corundum V2O3 [R-3c] / AM05 / density of states N(E) averaged over approximately E_F ± 0.4 eV 0.537 states/eV per atom / spin polarization ratio near the Fermi energy 18.59 % / highest spin magnetic moment among all atomic sites 0.994 μB [measured: ordered moment = 1.2 μB (for V)]
SnSi₅C₄Ge₂ [P1, #1] / DFT (PBEsol) / density of states N(E) averaged over approximately E_F ± 0.4 eV 0.140 states/eV per atom
HfTaTe4, Sc substituting for Hf in a sheet, 25% Sc / DFT (PBE) / density of states N(E) averaged over approximately E_F ± 0.4 eV 0.431 states/eV per atom
niobium tungsten sulfide (NbWS₄), tantalum-for-niobium substitution in a sheet, site fraction 1/6 / r2SCAN+SOC / density of states N(E) averaged over approximately E_F ± 0.4 eV 0.390 states/eV per atom
Si₆CGe₅ [P3m1, #156], neutral germanium vacancy (site 1 of 5), calculated in a cell of 36 atoms / DFT (PBE) / density of states N(E) averaged over approximately E_F ± 0.4 eV 0.217 states/eV per atom
scandium tin carbide (Sc₃SnC) [Pm-3m, #221], neutral tin vacancy, calculated in a cell of 35 atoms / DFT (PBEsol) / density of states N(E) averaged over approximately E_F ± 0.4 eV 0.618 states/eV per atom
Si5C3Ge2 [P3m1], neutral Si-on-C antisite (site 1 of 3), 30-atom cell / DFT (PBE) / density of states N(E) averaged over approximately E_F ± 0.4 eV 0.220 states/eV per atom
tetragonal LaC2 [I4/mmm], B substituting for C, 1 in 16 / r2SCAN meta-GGA / density of states N(E) averaged over approximately E_F ± 0.4 eV 0.308 states/eV per atom
tungsten titanium nitride (WTi₃N₄) [P-3m1, #164], neutral titanium vacancy (site 2 of 2), calculated in a cell of 32 atoms / DFT (PBE) / density of states N(E) averaged over approximately E_F ± 0.4 eV 0.413 states/eV per atom
tungsten molybdenum nitride (WMoN₂) [P6₃/mmc, #194], neutral tungsten vacancy, calculated in a cell of 32 atoms / optB88-vdW / density of states N(E) averaged over approximately E_F ± 0.4 eV 0.367 states/eV per atom
LaAu intermetallic [Cmcm, #63], at a (001) biaxial strain of -0.5% / DFT-LDA / density of states N(E) averaged over approximately E_F ± 0.4 eV 0.826 states/eV per atom
titanium molybdenum silicide (Ti₃MoSi₈) [C2, #5], magnesium-for-titanium substitution (site 2 of 2), site fraction 1/15 / DFT (PBE) / density of states N(E) averaged over approximately E_F ± 0.4 eV 0.398 states/eV per atom